Calculated properties

formula, space group, case, functional, remark, ⁹¹Zr principal hyperfine coupling constant of smallest magnitude [MHz], zirconium-91 principal hyperfine coupling (intermediate in magnitude) [MHz], largest-magnitude principal value of the ⁹¹Zr hyperfine tensor [MHz]
monoclinic ZrO2, P21/c, "Cl on O's site next to La on Zr's site, charge -1, spin 1/2, on the O site with 3 Zr at a mean 2.09 Å, about C1 symmetry, nucleus: Zr with 6 O at 2.05 to 2.30 Å and 1 Cl at 2.49 Å, with the most spin", HSE06 hybrid DFT, "hardly checked against measurements for such a metal; much of the isotropic part may be the PAW potential's error; the isotropic part is numerically unsure by about 3 MHz; the orbital term is left out, and may be large; the isotropic part lacks core polarization", 42.7, 61.1, 82.5
zircon-type ZrSiO₄, -, "defect pair of a vacant O site and an Al dopant on a Si site, charge +2, spin 1/2, about C1 symmetry, nucleus: Zr with 8 O at 2.10 to 2.28 Å, 2.24 Å from the atom with the most spin", HSE06 hybrid DFT, the isotropic part is numerically unsure by about 3 MHz; the isotropic part lacks core polarization, 8.66, 8.97, 9.57